First-principles data

gaseous BMe(NMe3), name: methyl(trimethylamine)boron by binary-encounter-Bethe (BEB) theory on Hartree-Fock orbitals with an ωB97M-V threshold (remark: not checked against measurements) => total electron-impact ionization cross section at 50 eV 15.9 Å², total electron-impact ionization cross section at 70 eV 16.5 Å², total electron-impact ionization cross section at 100 eV 15.9 Å², total electron-impact ionization cross section at 200 eV 12.3 Å², total electron-impact ionization cross section at 500 eV 7.14 Å², total electron-impact ionization cross section at 1000 eV 4.31 Å²
gaseous HfCp, name: (cyclopentadienyl)hafnium by binary-encounter-Bethe (BEB) theory on Hartree-Fock orbitals with an ωB97M-V threshold (remark: not checked against measurements; its ionization threshold is unsure; Hartree-Fock's electronic state may differ from DFT's) => total electron-impact ionization cross section at 50 eV 16.5 Å², total electron-impact ionization cross section at 70 eV 16.6 Å², total electron-impact ionization cross section at 100 eV 15.7 Å², total electron-impact ionization cross section at 200 eV 12.0 Å², total electron-impact ionization cross section at 500 eV 6.91 Å², total electron-impact ionization cross section at 1000 eV 4.16 Å²
gaseous SiMe2(iBu), name: isobutyldimethylsilicon by binary-encounter-Bethe (BEB) theory on Hartree-Fock orbitals with an ωB97M-V threshold (remark: not checked against measurements) => total electron-impact ionization cross section at 50 eV 19.2 Å², total electron-impact ionization cross section at 70 eV 20.1 Å², total electron-impact ionization cross section at 100 eV 19.3 Å², total electron-impact ionization cross section at 200 eV 15.0 Å², total electron-impact ionization cross section at 500 eV 8.67 Å², total electron-impact ionization cross section at 1000 eV 5.22 Å²
gaseous Zn(iBu), name: isobutylzinc by binary-encounter-Bethe (BEB) theory on Hartree-Fock orbitals with an ωB97M-V threshold (remark: not checked against measurements) => total electron-impact ionization cross section at 50 eV 13.4 Å², total electron-impact ionization cross section at 70 eV 14.0 Å², total electron-impact ionization cross section at 100 eV 13.6 Å², total electron-impact ionization cross section at 200 eV 11.0 Å², total electron-impact ionization cross section at 500 eV 6.67 Å², total electron-impact ionization cross section at 1000 eV 4.15 Å²
gaseous Fe(NO), name: nitrosyliron by binary-encounter-Bethe (BEB) theory on Hartree-Fock orbitals with an ωB97M-V threshold (remark: not checked against measurements; its ionization threshold is unsure; Hartree-Fock's electronic state may differ from DFT's; a ground state's spin is unsure; spin-contaminated) => total electron-impact ionization cross section at 50 eV 5.99 Å², total electron-impact ionization cross section at 70 eV 6.36 Å², total electron-impact ionization cross section at 100 eV 6.35 Å², total electron-impact ionization cross section at 200 eV 5.42 Å², total electron-impact ionization cross section at 500 eV 3.48 Å², total electron-impact ionization cross section at 1000 eV 2.20 Å²
gaseous Co(CO)2(NO)(CNMe), name: dicarbonyl(methyl isocyanide)(nitrosyl)cobalt by binary-encounter-Bethe (BEB) theory on Hartree-Fock orbitals with an ωB97M-V threshold (remark: not checked against measurements; its ionization threshold is unsure; Hartree-Fock's electronic state may differ from DFT's; spin-contaminated) => total electron-impact ionization cross section at 50 eV 13.1 Å², total electron-impact ionization cross section at 70 eV 15.0 Å², total electron-impact ionization cross section at 100 eV 15.7 Å², total electron-impact ionization cross section at 200 eV 13.9 Å², total electron-impact ionization cross section at 500 eV 8.94 Å², total electron-impact ionization cross section at 1000 eV 5.64 Å²
gaseous Li(allyl), name: (allyl)lithium by binary-encounter-Bethe (BEB) theory on Hartree-Fock orbitals with an ωB97M-V threshold (remark: not checked against measurements) => total electron-impact ionization cross section at 50 eV 9.93 Å², total electron-impact ionization cross section at 70 eV 10.1 Å², total electron-impact ionization cross section at 100 eV 9.54 Å², total electron-impact ionization cross section at 200 eV 7.29 Å², total electron-impact ionization cross section at 500 eV 4.17 Å², total electron-impact ionization cross section at 1000 eV 2.50 Å²
gaseous ZnMe(NC4H8), name: methyl(pyrrolidino)zinc by binary-encounter-Bethe (BEB) theory on Hartree-Fock orbitals with an ωB97M-V threshold (remark: not checked against measurements) => total electron-impact ionization cross section at 50 eV 16.8 Å², total electron-impact ionization cross section at 70 eV 18.0 Å², total electron-impact ionization cross section at 100 eV 17.7 Å², total electron-impact ionization cross section at 200 eV 14.4 Å², total electron-impact ionization cross section at 500 eV 8.81 Å², total electron-impact ionization cross section at 1000 eV 5.47 Å²
gaseous Fe(C4H6), name: (butadiene)iron by binary-encounter-Bethe (BEB) theory on Hartree-Fock orbitals with an ωB97M-V threshold (remark: not checked against measurements; its ionization threshold is unsure; Hartree-Fock's electronic state may differ from DFT's) => total electron-impact ionization cross section at 50 eV 12.5 Å², total electron-impact ionization cross section at 70 eV 13.0 Å², total electron-impact ionization cross section at 100 eV 12.7 Å², total electron-impact ionization cross section at 200 eV 10.2 Å², total electron-impact ionization cross section at 500 eV 6.19 Å², total electron-impact ionization cross section at 1000 eV 3.82 Å²
gaseous Ni(MeCp)2, name: bis(methylcyclopentadienyl)nickel by binary-encounter-Bethe (BEB) theory on Hartree-Fock orbitals with an ωB97M-V threshold (remark: not checked against measurements; Hartree-Fock's electronic state may differ from DFT's) => total electron-impact ionization cross section at 50 eV 27.1 Å², total electron-impact ionization cross section at 70 eV 28.9 Å², total electron-impact ionization cross section at 100 eV 28.4 Å², total electron-impact ionization cross section at 200 eV 23.1 Å², total electron-impact ionization cross section at 500 eV 13.9 Å², total electron-impact ionization cross section at 1000 eV 8.55 Å²
gaseous SiH, name: silylidyne radical by binary-encounter-Bethe (BEB) theory on Hartree-Fock orbitals with an ωB97M-V threshold (remark: not checked against measurements) => total electron-impact ionization cross section at 50 eV 4.99 Å², total electron-impact ionization cross section at 70 eV 4.72 Å², total electron-impact ionization cross section at 100 eV 4.19 Å², total electron-impact ionization cross section at 200 eV 2.92 Å², total electron-impact ionization cross section at 500 eV 1.55 Å², total electron-impact ionization cross section at 1000 eV 0.902 Å²
gaseous Ti(NH2), name: amidotitanium by binary-encounter-Bethe (BEB) theory on Hartree-Fock orbitals with an ωB97M-V threshold (remark: not checked against measurements; Hartree-Fock's electronic state may differ from DFT's) => total electron-impact ionization cross section at 50 eV 7.41 Å², total electron-impact ionization cross section at 70 eV 7.45 Å², total electron-impact ionization cross section at 100 eV 7.06 Å², total electron-impact ionization cross section at 200 eV 5.53 Å², total electron-impact ionization cross section at 500 eV 3.27 Å², total electron-impact ionization cross section at 1000 eV 1.99 Å²
gaseous InH(OH2), name: aquahydridoindium by binary-encounter-Bethe (BEB) theory on Hartree-Fock orbitals with an ωB97M-V threshold (remark: not checked against measurements) => total electron-impact ionization cross section at 50 eV 7.19 Å², total electron-impact ionization cross section at 70 eV 7.43 Å², total electron-impact ionization cross section at 100 eV 7.18 Å², total electron-impact ionization cross section at 200 eV 5.83 Å², total electron-impact ionization cross section at 500 eV 3.58 Å², total electron-impact ionization cross section at 1000 eV 2.23 Å²
gaseous Zr(OMe)3, name: trimethoxozirconium by binary-encounter-Bethe (BEB) theory on Hartree-Fock orbitals with an ωB97M-V threshold (remark: not checked against measurements; Hartree-Fock's electronic state may differ from DFT's) => total electron-impact ionization cross section at 50 eV 16.0 Å², total electron-impact ionization cross section at 70 eV 17.4 Å², total electron-impact ionization cross section at 100 eV 17.3 Å², total electron-impact ionization cross section at 200 eV 14.2 Å², total electron-impact ionization cross section at 500 eV 8.57 Å², total electron-impact ionization cross section at 1000 eV 5.25 Å²
gaseous SiMe2(nBu), name: butyldimethylsilicon by binary-encounter-Bethe (BEB) theory on Hartree-Fock orbitals with an ωB97M-V threshold (remark: not checked against measurements) => total electron-impact ionization cross section at 50 eV 19.2 Å², total electron-impact ionization cross section at 70 eV 20.1 Å², total electron-impact ionization cross section at 100 eV 19.4 Å², total electron-impact ionization cross section at 200 eV 15.1 Å², total electron-impact ionization cross section at 500 eV 8.69 Å², total electron-impact ionization cross section at 1000 eV 5.23 Å²
gaseous HfF(NH2), name: amidofluorohafnium by binary-encounter-Bethe (BEB) theory on Hartree-Fock orbitals with an ωB97M-V threshold (remark: not checked against measurements; Hartree-Fock's electronic state may differ from DFT's; the spin-orbit correction may lower a closed shell slightly too much) => total electron-impact ionization cross section at 50 eV 7.96 Å², total electron-impact ionization cross section at 70 eV 8.25 Å², total electron-impact ionization cross section at 100 eV 8.00 Å², total electron-impact ionization cross section at 200 eV 6.45 Å², total electron-impact ionization cross section at 500 eV 3.88 Å², total electron-impact ionization cross section at 1000 eV 2.38 Å²
gaseous LaCp, name: (cyclopentadienyl)lanthanum by binary-encounter-Bethe (BEB) theory on Hartree-Fock orbitals with an ωB97M-V threshold (remark: not checked against measurements; its ionization threshold is unsure; Hartree-Fock's electronic state may differ from DFT's; a ground state's spin is unsure; spin-contaminated) => total electron-impact ionization cross section at 50 eV 19.5 Å², total electron-impact ionization cross section at 70 eV 19.3 Å², total electron-impact ionization cross section at 100 eV 17.9 Å², total electron-impact ionization cross section at 200 eV 13.4 Å², total electron-impact ionization cross section at 500 eV 7.58 Å², total electron-impact ionization cross section at 1000 eV 4.53 Å²
gaseous InMe(NMe2), name: (dimethylamido)(methyl)indium by binary-encounter-Bethe (BEB) theory on Hartree-Fock orbitals with an ωB97M-V threshold (remark: not checked against measurements) => total electron-impact ionization cross section at 50 eV 14.4 Å², total electron-impact ionization cross section at 70 eV 15.3 Å², total electron-impact ionization cross section at 100 eV 14.9 Å², total electron-impact ionization cross section at 200 eV 11.9 Å², total electron-impact ionization cross section at 500 eV 7.12 Å², total electron-impact ionization cross section at 1000 eV 4.37 Å²
gaseous ZnMe(NiPr2), name: (diisopropylamido)(methyl)zinc by binary-encounter-Bethe (BEB) theory on Hartree-Fock orbitals with an ωB97M-V threshold (remark: not checked against measurements) => total electron-impact ionization cross section at 50 eV 22.2 Å², total electron-impact ionization cross section at 70 eV 23.7 Å², total electron-impact ionization cross section at 100 eV 23.3 Å², total electron-impact ionization cross section at 200 eV 18.9 Å², total electron-impact ionization cross section at 500 eV 11.4 Å², total electron-impact ionization cross section at 1000 eV 7.05 Å²
gaseous MoCp(OMe), name: (cyclopentadienyl)(methoxo)molybdenum by binary-encounter-Bethe (BEB) theory on Hartree-Fock orbitals with an ωB97M-V threshold (remark: not checked against measurements; Hartree-Fock's electronic state may differ from DFT's) => total electron-impact ionization cross section at 50 eV 19.7 Å², total electron-impact ionization cross section at 70 eV 20.8 Å², total electron-impact ionization cross section at 100 eV 20.3 Å², total electron-impact ionization cross section at 200 eV 16.2 Å², total electron-impact ionization cross section at 500 eV 9.60 Å², total electron-impact ionization cross section at 1000 eV 5.84 Å²
gaseous IrCp(SMe2), name: (cyclopentadienyl)(dimethyl sulfide)iridium by binary-encounter-Bethe (BEB) theory on Hartree-Fock orbitals with an ωB97M-V threshold (remark: not checked against measurements; Hartree-Fock's electronic state may differ from DFT's; a ground state's spin is unsure) => total electron-impact ionization cross section at 50 eV 26.8 Å², total electron-impact ionization cross section at 70 eV 27.9 Å², total electron-impact ionization cross section at 100 eV 26.9 Å², total electron-impact ionization cross section at 200 eV 21.1 Å², total electron-impact ionization cross section at 500 eV 12.3 Å², total electron-impact ionization cross section at 1000 eV 7.41 Å²
gaseous Ru(acac)2(CO), name: bis(acetylacetonato)(carbonyl)ruthenium by binary-encounter-Bethe (BEB) theory on Hartree-Fock orbitals with an ωB97M-V threshold (remark: not checked against measurements; Hartree-Fock's electronic state may differ from DFT's) => total electron-impact ionization cross section at 50 eV 31.6 Å², total electron-impact ionization cross section at 70 eV 34.6 Å², total electron-impact ionization cross section at 100 eV 34.7 Å², total electron-impact ionization cross section at 200 eV 28.8 Å², total electron-impact ionization cross section at 500 eV 17.5 Å², total electron-impact ionization cross section at 1000 eV 10.8 Å²
gaseous InMeI, name: iodo(methyl)indium by binary-encounter-Bethe (BEB) theory on Hartree-Fock orbitals with an ωB97M-V threshold (remark: not checked against measurements) => total electron-impact ionization cross section at 50 eV 12.5 Å², total electron-impact ionization cross section at 70 eV 12.6 Å², total electron-impact ionization cross section at 100 eV 11.8 Å², total electron-impact ionization cross section at 200 eV 9.03 Å², total electron-impact ionization cross section at 500 eV 5.24 Å², total electron-impact ionization cross section at 1000 eV 3.18 Å²
gaseous Al(NMe2)2, name: bis(dimethylamido)aluminium by binary-encounter-Bethe (BEB) theory on Hartree-Fock orbitals with an ωB97M-V threshold (remark: not checked against measurements) => total electron-impact ionization cross section at 50 eV 17.7 Å², total electron-impact ionization cross section at 70 eV 18.7 Å², total electron-impact ionization cross section at 100 eV 18.0 Å², total electron-impact ionization cross section at 200 eV 14.2 Å², total electron-impact ionization cross section at 500 eV 8.24 Å², total electron-impact ionization cross section at 1000 eV 4.98 Å²